harmonic transition-state theory on optB88-vdW//rev-vdW-DF2 run on Br loss from SiBr₄* to give SiBr₃* and Br* on the Si-terminated (210) facet of TiSi (axis convention b < c < a) (remark: the same calculation in rev-vdW-DF2 missed its lab check on barriers; the saddle is mainly another motion than the bond's breaking) finished: 200 °C forward rate constant, log10(k/s⁻¹) = 10.8, 300 °C forward rate constant, log10(k/s⁻¹) = 11.1, 400 °C forward rate constant, log10(k/s⁻¹) = 11.3, log10 of the backward rate constant in site⁻¹ s⁻¹ at 300 °C and unit coverages = -7.0, log10 of the reactive sticking coefficient at 300 °C = 0.0
harmonic transition-state theory on optB88-vdW//rev-vdW-DF2 run on reaction Rh(acac)3* → Rh(acac)2* + acac* on Si-terminated MnP-type RhSi(011) (axes b < a < c) precovered with 2.5 N(CH3)2 per nm², 1.58 nm² cell, acac: acetylacetonate (remark: the same calculation in rev-vdW-DF2 missed its lab check on clean surfaces' barriers; a lower path may have been missed; may be too fast, as any rise to the separated fragments isn't counted) finished: 200 °C forward rate constant, log10(k/s⁻¹) = -1.9, 300 °C forward rate constant, log10(k/s⁻¹) = 0.2, 400 °C forward rate constant, log10(k/s⁻¹) = 1.7
harmonic transition-state theory on optB88-vdW//rev-vdW-DF2 run on F–P bond scission of PF* to F* + P* over the Co/Si termination of CoSi(100) (remark: the same calculation in rev-vdW-DF2 missed its lab check on barriers) finished: 200 °C forward rate constant, log10(k/s⁻¹) = 9.3, 300 °C forward rate constant, log10(k/s⁻¹) = 9.9, 400 °C forward rate constant, log10(k/s⁻¹) = 10.3, log10 of the backward rate constant in site⁻¹ s⁻¹ at 300 °C and unit coverages = 1.2
harmonic transition-state theory on RPBE//rev-vdW-DF2 run on conversion of adsorbed NiCl₂ and adsorbed SiH₃ into adsorbed NiCl and adsorbed SiH₃Cl on Si-terminated NiSi₂(111) (remark: the saddle is only one stage's, and another may be higher; DFT didn't follow the whole path) finished: log10 of the site-normalized forward rate constant in s⁻¹ at unit coverages, 200 °C = 3.0, log10 of the site-normalized forward rate constant in s⁻¹ at unit coverages, 300 °C = 4.5, log10 of the site-normalized forward rate constant in s⁻¹ at unit coverages, 400 °C = 5.6, log10 of the backward rate constant in site⁻¹ s⁻¹ at 300 °C and unit coverages = 2.7
harmonic transition-state theory on r²SCAN+rVV10//rev-vdW-DF2 run on reaction TaH3Cp2* + H* → TaH3(Cp)* + CpH* on Si-terminated TaSi2(10-12) (remark: the same calculation in rev-vdW-DF2 missed its lab check on barriers; a lower path, on which other bonds change too, may exist; only an estimate, as no saddle converged; further bonds break past the saddle) finished: log10 of the site-normalized forward rate constant in s⁻¹ at unit coverages, 200 °C = -7.0, log10 of the site-normalized forward rate constant in s⁻¹ at unit coverages, 300 °C = -3.4, log10 of the site-normalized forward rate constant in s⁻¹ at unit coverages, 400 °C = -0.9
harmonic transition-state theory on r²SCAN+rVV10//rev-vdW-DF2 run on NH* + * → H* + N* on Al-terminated Al₃Ta(110), with * a surface site (remark: the same calculation in rev-vdW-DF2 missed its lab check on barriers) finished: 200 °C forward rate constant, log10(k/s⁻¹) = -4.3, 300 °C forward rate constant, log10(k/s⁻¹) = -1.2, 400 °C forward rate constant, log10(k/s⁻¹) = 1.0, log10 of the backward rate constant in site⁻¹ s⁻¹ at 300 °C and unit coverages = 7.3
harmonic transition-state theory on optB88-vdW//rev-vdW-DF2 run on CHCHO* → HCO* + CH* on Rh(211) (remark: the same calculation in rev-vdW-DF2 missed its lab check on barriers) finished: 200 °C forward rate constant, log10(k/s⁻¹) = 3.3, 300 °C forward rate constant, log10(k/s⁻¹) = 4.9, 400 °C forward rate constant, log10(k/s⁻¹) = 6.1, log10 of the backward rate constant in site⁻¹ s⁻¹ at 300 °C and unit coverages = 2.3
harmonic transition-state theory on r²SCAN+rVV10//rev-vdW-DF2 run on the reaction N(CH3)3* → CH3N(CH2)CH3* + H* on Al-terminated θ-CuAl2(001) (remark: the same calculation in rev-vdW-DF2 missed its lab check on barriers) finished: 200 °C forward rate constant, log10(k/s⁻¹) = -1.4, 300 °C forward rate constant, log10(k/s⁻¹) = 1.0, 400 °C forward rate constant, log10(k/s⁻¹) = 2.8, log10 of the backward rate constant in site⁻¹ s⁻¹ at 300 °C and unit coverages = 2.9, log10 of the reactive sticking coefficient at 300 °C = -7.1
harmonic transition-state theory on rev-vdW-DF2 run on chlorine abstraction from CpTiCl3* by Al(CH₃)₂Cl* to yield CpTiCl2* and Al(CH₃)₂Cl₂* on the Al-terminated (110) surface of γ-TiAl (remark: this method missed its lab check on barriers; the program warned about an electronic state; a lower minimum lies just before the saddle; only an estimate, as no saddle converged; further bonds break past the saddle) finished: log10 of the site-normalized forward rate constant in s⁻¹ at unit coverages, 200 °C = 9.7, log10 of the site-normalized forward rate constant in s⁻¹ at unit coverages, 300 °C = 9.9, log10 of the site-normalized forward rate constant in s⁻¹ at unit coverages, 400 °C = 10.1
harmonic transition-state theory on optB88-vdW//rev-vdW-DF2 run on the reaction CHCC* → CHC* + C* on Ir(211) (remark: the same calculation in rev-vdW-DF2 missed its lab check on barriers) finished: 200 °C forward rate constant, log10(k/s⁻¹) = 0.9, 300 °C forward rate constant, log10(k/s⁻¹) = 3.0, 400 °C forward rate constant, log10(k/s⁻¹) = 4.4, log10 of the backward rate constant in site⁻¹ s⁻¹ at 300 °C and unit coverages = -2.5
harmonic transition-state theory on optB88-vdW//rev-vdW-DF2 run on reaction SiH2N(C(CH3)(NCH3))(CH3)* → SiHN(C(CH3)(NCH3))(CH3)* + H* on Sc/Si-terminated ScSi(010) (axes c < a < b) (remark: the same calculation in rev-vdW-DF2 missed its lab check on barriers; the program warned about an electronic state; no saddle, as the path falls straight to the products) finished: 200 °C forward rate constant, log10(k/s⁻¹) = 7.4, 300 °C forward rate constant, log10(k/s⁻¹) = 8.3, 400 °C forward rate constant, log10(k/s⁻¹) = 8.9, log10 of the backward rate constant in site⁻¹ s⁻¹ at 300 °C and unit coverages = 6.2
harmonic transition-state theory on optB88-vdW//rev-vdW-DF2 run on the reaction SiH2N(CH3)2* → N(CH3)2* + SiH2* on Mo(111) (remark: the same calculation in rev-vdW-DF2 missed its lab check on barriers) finished: 200 °C forward rate constant, log10(k/s⁻¹) = 7.8, 300 °C forward rate constant, log10(k/s⁻¹) = 8.9, 400 °C forward rate constant, log10(k/s⁻¹) = 9.6, log10 of the backward rate constant in site⁻¹ s⁻¹ at 300 °C and unit coverages = 7.0